DFT results

When an isolated Ni adatom on Ag(110) is calculated with r2SCAN+rVV10 (remark: this method missed its lab check on metal adatoms; one such structure, met by chance), the free-atom-referenced adsorption energy once the atom has entered or restructured the surface is -3.423 eV. When a single Co adatom on Al(111) is calculated with r2SCAN+rVV10 (remark: this method missed its lab check on metal adatoms; functionals disagree on its spin; one such structure, met by chance), the free-atom-referenced adsorption energy once the atom has entered or restructured the surface is -4.755 eV. We ran r2SCAN+rVV10 on a single adatom of Ru at a step of type A (square microfacet) on Au(111) (remark: this method missed its lab check on metal adatoms; one such structure, met by chance) and found that its free-atom-referenced adsorption energy once the atom has entered or restructured the surface is -4.738 eV.